Computed values

formula, space group, theory, ΔHf [eV per atom], experiment
TiWP2, "P-3m1, #164", r2SCAN, -0.81, -
Er5Bi3, Pnma, r²SCAN+rVV10, -0.83, -
K4PuO4, "P-1, #2", r²SCAN+rVV10, -2.11, -
Sr2Cu2Ag, "Immm, #71", r2SCAN, -0.07, -
TlP2IO8, C2/m, r2SCAN, -1.47, -
Rb3KTh2Te6, "C2/m, #12", r²SCAN+rVV10, -1.44, -
V2CoPt9, "P4/mmm, #123", r2SCAN, -0.40, -
CeMg5Ru2, "P42/ncm, #138", r2SCAN, -0.26, -
Cs2RbInCl4, "P2/m, #10", r²SCAN+rVV10, -1.94, -
Ba3Ga3N5, C2/c, r2SCAN, -0.70, -
PCl5, "C2/m, #12", r²SCAN+rVV10, -0.82, "PCl5 (P4/n): formation enthalpy -443.5 kJ/mol, or -0.7661 eV/atom (298 K)"
ZrRhPdAl, "F-43m, #216", r2SCAN, -0.89, -